Computed values

Calculations on the La_Hf–Ta_Hf center in ordered Hf0.5Zr0.5O2 [#7] (ordered mixed crystal) with HSE06 (remark: some electrons of La_Hf–Ta_Hf(-3) may be the host's own) yield an E_bind (positive = bound) for La_Hf^- + Ta_Hf^2- -> (La_Hf–Ta_Hf)^3- of 0.05 eV. Calculations on a Si_As center in monoclinic zinc diarsenide (4e position (0.39, 0.58, 0.72), grown under conditions most conducive to this defect) with r²SCAN with HSE06 band edges yield a formation energy with the Fermi level at midgap of 0.97 eV. Calculations on C migration by the interstitial mechanism in Sc2O3 (bixbyite, charge -2) with r2SCAN (remark: this method missed its lab check) yield a 3D migration barrier of 1.96 eV. Calculations on a V_Cd center in ordered Mg0.8Cd0.2S [#119] with r²SCAN with HSE06 band edges yield an ε(4+/3+) − E_v of 0.01 eV, an E_c − ε(4+/3+) of 3.73 eV, an ε(3+/2+) − E_v of 0.06 eV, an E_c − ε(3+/2+) of 3.67 eV, an ε(-/2-) − E_v of 2.10 eV and an E_c − ε(-/2-) of 1.64 eV. Calculations on a (001)-oriented MgTa2N4 surface [#63] (top layer half a layer of MgN, then N) with r2SCAN yield a surface energy per unit area of 1.47 J m-2. With r²SCAN+rVV10 with HSE06 band edges, we obtain for an As_Se center in indium(III) selenide [#9] (4a site at (0.18, 0.08, 0.39)) a full width at half maximum of the emission band at 300 K for electron capture at charge 0 of 0.24 eV. With r2SCAN, we obtain for the (100) surface of Mn2FeB2 [P4/mbm] (ending in Fe over B and, on the other side, ending in B over Mn) an averaged surface energy E_surf of 3.01 J m-2 and a mean tensile surface stress averaged over in-plane directions of 2.8 N/m. Calculations on a (001)-oriented MgSn3Te4 surface [#123] (top layer half a layer of SnTe, then Sn) with r²SCAN+rVV10 yield a surface energy per unit area of 0.35 J m-2. With r2SCAN, we obtain for a (100)-oriented CeCoAl surface [#12] (top layer Al, then Ce) a surface energy per unit area of 1.29 J m-2. With r2SCAN, we obtain for a (110)-oriented Heusler Ni2MnSn surface (top layer Ni2MnSn, then Ni2MnSn) an out-of-plane displacement of outer nickel atoms (positive away from the slab centre) of -0.17 Å, an out-of-plane displacement of outer tin atoms (positive away from the slab centre) of 0.24 Å and an out-of-plane displacement of outer manganese atoms (positive away from the slab centre) of 0.02 Å. With r2SCAN, we obtain for a (111)-oriented C15 CaAl2 surface [#227] (top layer Ca, then Al and, on the other side, top layer 3 Al, then Ca) an averaged surface energy E_surf of 1.03 J m-2 and a mean tensile surface stress averaged over in-plane directions of 1.2 N/m. With r²SCAN+rVV10, we obtain for BiAuCl4 [#15] a calculated bandgap of 2.77 eV. Calculations on a (01-12)-oriented Ba3CaRu2O9 surface [#164] (top layer half a layer of O, then BaRu) with r2SCAN yield an E − E_VBM of occupied surface states of 0.85 eV and an average surface stress (f_xx + f_yy)/2 (positive in tension) of 0.3 N/m. With r2SCAN, we obtain for Gd2Mo3O12 [C2/c] an energy above the convex hull of 0.0 meV/atom, a cohesive energy per atom of 6.17 eV per atom and a mass density of 5.64 g/cc. In experiments on Gd2Mo3O12 (phase not stated), the density is 4.58 g/cm³ (single crystal). Calculations on a (001)-oriented γ-trititanium pentoxide surface [#15] (top layer half a layer of Ti, then O, O, Ti and O) with r2SCAN yield a Ti magnetic moment (topmost sites, within atomic spheres) of 0.53 Bohr magnetons. Calculations on a (10-11)-oriented InSiTe3 surface [#162] (top layer Te, then In) with r²SCAN+rVV10 yield an out-of-plane displacement of outer tellurium atoms (positive away from the slab centre) of -0.01 Å. Calculations on Sm on Ge's site in MgGeTe2 [R-3m] (in the growth that favours it most) with r²SCAN+rVV10 with HSE06 band edges yield a formation energy with the Fermi level at midgap of 0.10 eV. With r²SCAN with HSE06 band edges, we obtain for an Y_i center in YCuSe2 [#12] (remark: further charges may be stable) an ε(3+/2+) − E_v of 0.82 eV, an E_c − ε(3+/2+) of 1.15 eV, an ε(2+/+) − E_v of 1.37 eV and an E_c − ε(2+/+) of 0.60 eV. Calculations on a (102)-oriented La2IrPdAs2O2 surface [#115] (top layer PdO, then As) with r2SCAN yield a WF of 3.33 eV. With r2SCAN, we obtain for a (100)-oriented sulvanite copper niobium sulfide surface (top layer half a layer of Cu, then 2 S) a surface energy per unit area of 0.50 J m-2. Calculations on an In_Cd center in Cd2P6O17 [#14] with r²SCAN with HSE06 band edges (remark: By its imaginary polar vibration the perfect crystal would distort at 0 K, and these numbers are for the undistorted form) yield a zero-phonon line (ZPL) for hole capture at q = -1 of 4.77 eV, a reorganization energy for hole capture by the q = -1 defect of 1.61 eV, an average vibrational quantum for hole capture by a center of charge -1 of 61 meV, a classical barrier ΔE_b for non-radiative hole capture in the -1 charge state of 1.55 eV, a luminescence peak if a centre of charge -1 captures a hole radiatively of 3.16 eV and a free-to-bound emission linewidth at 300 K (hole capture in charge state -1) of 0.81 eV. With r2SCAN, we obtain for a V_Ti^0 center in L12 TiPt3 (Ti-rich growth conditions) a defect formation energy of 2.66 eV. With r2SCAN, we obtain for a (101)-oriented BaMg4Zn surface [#51] (top layer Mg, then Ba) a WF of 2.90 eV. With r²SCAN with HSE06 band edges, we obtain for an O_i center in Ca2HfO4 [#55] (remark: further charges may be stable) an ε(+/0) − E_v of 0.96 eV, an E_c − ε(+/0) of 4.51 eV, an ε(0/-) − E_v of 2.26 eV, an E_c − ε(0/-) of 3.21 eV, an ε(-/2-) − E_v of 2.29 eV and an E_c − ε(-/2-) of 3.17 eV. With r²SCAN+rVV10, we obtain for a (01-18)-oriented Sb2TeSe2 surface [#166] (top layer Se, then Sb, from the bulk band edges) an ionization potential of 4.81 eV. With r2SCAN, we obtain for a V_Si^0 center in HfFeSi [#62] (Si-rich growth conditions) an unrelaxed formation energy E_f of 3.84 eV and a ΔM_net of 0.3 Bohr magnetons. Calculations on a V_F center in Na4AgF5 [#71] (crystallographic position 4j, x/a = 0.5, y/b = 0, z/c = 0.11) with r²SCAN with HSE06 band edges (remark: further charges may be stable) yield a zero-phonon line (ZPL) for hole capture at q = 0 of 2.23 eV, a reorganization energy for hole capture by the q = 0 defect of 1.38 eV, an average vibrational quantum for hole capture by a center of charge 0 of 32 meV, a lower bound on the Huang–Rhys factor S for hole capture in charge state 0 of 42.5, a classical barrier ΔE_b for non-radiative hole capture in the 0 charge state of 0.13 eV and a luminescence peak if a centre of charge 0 captures a hole radiatively of 0.85 eV. Calculations on a Ge_Cd center in Ag2CdGeS4 [#31] (at the allowed chemical potentials that minimize its formation energy) with r²SCAN with HSE06 band edges (remark: further charges may be stable) yield a defect formation energy of the +2 charge state for E_F at the valence band edge of -0.48 eV, a defect formation energy of the +1 charge state for E_F at the valence band edge of 0.11 eV and a defect formation energy of the 0 charge state for E_F at the valence band edge of 0.69 eV. Calculations on a (010)-oriented Sr2Co2O5 surface [#9] (top layer 2 O, then O, from the bulk band edges) with r2SCAN yield an ionization potential of 4.99 eV. Calculations on an Au_Sr center in SrAu2S2 [#141] with r²SCAN+rVV10 with HSE06 band edges yield a number of unpaired electrons (q = +1) of 0.00, a number of unpaired electrons (q = -1) of 0.00 and a number of unpaired electrons (q = -2) of 1. With HSE06, we obtain for a (114)-oriented AgIn3P2Se2 surface [#115] (top layer AgIn3P2Se2, then AgIn3P2Se2, from the bulk band edges) an ionization potential of 5.61 eV. With r2SCAN, we obtain for a (111)-oriented half-Heusler TiCoAs surface (top layer As, then Co) a WF of 5.03 eV.